{"compound": "O-vacancy defect near the interface between GeO2 and Ge(001)", "system": "2-coordinated site (all Ge) in amorphous GeO2, 2.5 Å away from interface 2", "method": "HISS", "remark": "one site in one model; one charge is only metastable; not converged with the cell's size; the same calculation in HSE06 missed its lab check", "+2/+1 trap level above the germanium valence band edge [eV]": -0.69, "+1/0 trap level above the germanium valence band edge [eV]": -0.55}